Simulation summary

According to HSE06 (relaxed in HSE06) + transition-state theory with r2SCAN prefactors, H_i defect in amorphous In-Ga oxide, cation ratio In:Ga = 1:5 (structure 8, 180 atoms per cell) (remark: a learned potential made the glass; the activation energy is too high, to judge by measurements) has an activation energy of the defect's diffusivity (charge +1, 100 to 400 °C) of 1.30 eV and a log10 of the diffusivity's Arrhenius prefactor in cm²/s (charge +1, 100 to 400 °C) of -0.7.

According to harmonic transition-state theory on RPBE//rev-vdW-DF2, cyclo[CH(SiH)CHCHCHCH]* → C5H5* + SiH* on the Si-terminated IrSi(011) surface (b < a < c) (remark: the saddle has no imaginary mode on a rigid slab) has a log10 of the forward rate constant in s⁻¹ (200 °C) of 8.9, a log10 of the forward rate constant in s⁻¹ (300 °C) of 9.6, a log10 of the forward rate constant in s⁻¹ (400 °C) of 10.1 and a log10 of the backward rate constant in s⁻¹ (300 °C, per site at unit coverages) of 9.2.

According to transition-state theory on rev-vdW-DF2 with r2SCAN+rVV10's prefactor, an isolated Cu adatom on the bare ZrN(100) surface (remark: the same calculation in r2SCAN+rVV10 missed its lab check on barriers; the search for paths was incomplete; the program warned about an electronic state; only a scale, as the barrier is under 3 kT) has a rate per path of hopping in the easiest direction (25 °C) of 1e+11 s⁻¹, a rate per path of hopping in the easiest direction (100 °C) of 1.8e+11 s⁻¹, a rate per path of hopping in the easiest direction (250 °C) of 3.3e+11 s⁻¹ and a rate per path of hopping in the easiest direction (400 °C) of 4.6e+11 s⁻¹.

At the ωB97M-V//ωB97X-D3(BJ) level, the gas-phase dissociative electron attachment e⁻ + MoO2(OMe) → MoO2⁻ + OCH3 (remark: not checked against measurements) shows a thermochemical threshold energy at 0 K of 2.28 eV.

At the r2SCAN (VASP) level, S on P's site at the antiphase boundary on (110) in GaP in F-43m (after sliding sideways from the ideal structure, charge +1) (remark: not checked against measurements) shows a segregation energy (on the site nearest the fault plane, negative if bound) of 0.569 eV and a segregation energy (on the lowest site near the fault, negative if bound) of -0.057 eV.

According to r2SCAN-D4//ωB97X-D3(BJ), gaseous IO⁺ (triplet, cation of: iodine monoxide) (remark: the singlet is spin-contaminated, so the true gap is probably about twice this) has an electronic energy of the singlet relative to the triplet of 0.36 eV.

At the PBEsol on r2SCAN geometries level, an extra Mg atom in organosilicate glass (SiCOH) with one methyl group to each Si (charge +1, Fermi level at the gap centre, ⟨lowest-energy site⟩ averaged over the simulation cells) (remark: not checked against measurements; the glass is a bond-switching model) shows a solution energy (against bulk Mg) of 1.09 eV and a solution energy (against a free Mg atom) of -0.63 eV.

At the r2SCAN+rVV10 level, a free-standing (011) film of 8 cation layers cut from monoclinic (P21/c) HfO2 (bare) (remark: not checked against measurements; the k-mesh can miss a band edge) shows an ionisation energy (mean of both faces) of 6.35 eV, an electron affinity (mean of both faces) of 1.85 eV and a calculated band gap (counting any surface states) of 4.5 eV.